crystal & system & method & remark & BE(Hf 4f7/2) relative to E$_{vac}$ of the surface prior to adsorption (single-line experimental calibration) [eV] \\
\hline
HfO$_{2}$(-111) (monoclinic, clean surface) & surface Hf atom (bonded to 6 O and H; 1.4 Å below the adsorbate-free surface's top heavy atom; one of 3 alike) beside intact adsorbed Si2H6, coverage 0.76 per nm² & HSE06 ΔSCF on r2SCAN+rVV10 geometries & its lab check passed, but had no case like this; its calibration, in a metal, may not carry over; at best metastable, as a reacted form is lower; less sure for a transition metal in a compound & 21.56 \\